First-principles data

## vacant Al site near the interface of SiO2 on both polar faces of Al0.25Ga0.75N, 5.8 Å into the Al0.25Ga0.75N from interface 1, the metal face, (0001), of Al0.25Ga0.75N against SiO2, site bonded to 4 N
TASK results
remark: one site in one model; shallow levels aren't counted; the defect moves or rebonds away from this site
equilibrium trap charge state with the Fermi level at Ev of Al0.25Ga0.75N: 3 e
thermodynamically stable charge state at EF = E_CBM in Al0.25Ga0.75N: -3 e